{"compound": "4H-silicon carbide", "system": "nitrogen interstitial defect, 4H polytype, charge +2, spin 1/2, about Cs symmetry, nucleus: C with 4 Si at 1.84 to 1.90 Å, 3.66 Å from the atom with the most spin, mean of 4 alike", "method": "hybrid DFT (HSE06)", "¹³C isotropic hyperfine parameter a_iso [MHz]": 7.98, "dipolar part of the ¹³C hyperfine interaction, (A∥ − A_iso)/2 [MHz]": 2.76, "net unpaired spin inside the atomic Voronoi polyhedron [electrons]": 0.023, "s-orbital spin population in the atom's PAW sphere [electrons]": 0.002, "PAW-sphere p spin population of the atom [electrons]": 0.013}
{"compound": "C", "space_group": "Fd-3m", "system": "F on C's site, charge +2, spin 1/2, about C3v symmetry, nucleus: C with 1 F at 1.46 Å and 3 C at 1.51 Å, 2.93 Å from the atom with the most spin", "method": "hybrid DFT (HSE06)", "¹³C isotropic hyperfine parameter a_iso [MHz]": 7.80, "dipolar part of the ¹³C hyperfine interaction, (A∥ − A_iso)/2 [MHz]": 5.58, "net unpaired spin inside the atomic Voronoi polyhedron [electrons]": 0.042, "s-orbital spin population in the atom's PAW sphere [electrons]": 0.002, "PAW-sphere p spin population of the atom [electrons]": 0.028}